Task: estimate the DD-r2SCAN result for interstitial O in β-Si3N4 (P63/m) (net spin 1 μB at charge -1 and 0 μB at charge -2) (remark: one charge is never the lowest (negative U); such values missed their lab check).
Answer: vertical emission energy if radiative (electron capture at charge -1) 1.72 eV, vertical photoionization energy (electron release from charge -2) 5.30 eV, vertical emission energy if radiative (hole capture at charge -2) 1.65 eV and vertical photoionization energy (hole release from charge -1) 5.23 eV

Task: estimate the r2SCAN+rVV10//rev-vdW-DF2 result for the dissociation step *CHCC → *CH + *C2 on the (110) facet of Mo (remark: the same calculation in rev-vdW-DF2 missed its lab check).
Answer: activation barrier from the adsorbed reactant 0.49 eV

Task: estimate the r2SCAN+rVV10 result for the reaction Hf(NMe2)4 → Hf(NMe2)3* + NMe2* (Hf(NMe2)4 = tetrakis(dimethylamido)hafnium) at a full inhibitor layer of pyridine (bound by pyridine → C5H4N* + ½ H2; 4.7 per nm²) on clean W(110) (cell footprint 1.48 nm²) (remark: not checked against measurements; a higher saddle may lie on the way; an unconfirmed saddle; the inhibitors move aside, over an unknown barrier).
Answer: transition-state energy (relative to the separated reactants) 2.40 eV, activation barrier (from the adsorbed state) 3.09 eV and shift of the transition-state energy by the inhibitor (inhibited less uninhibited surface, each at its best site) 5.98 eV

Q: What does r2SCAN + a Boltzmann size-effect model give for YPd2Si2 (I4/mmm) (averaged over orientations, single crystal with fully diffuse surfaces) (remark: not checked against measurements; its bulk resistivity comes from a calculation that missed its lab check)?
A: The thin-film resistivity at 295 K (5 nm thick) is 29.4 μΩ cm, the thin-film resistivity at 295 K (10 nm thick) is 23.1 μΩ cm, the thin-film resistivity at 295 K (20 nm thick) is 19.7 μΩ cm and the thin-film resistivity at 295 K (50 nm thick) is 17.8 μΩ cm.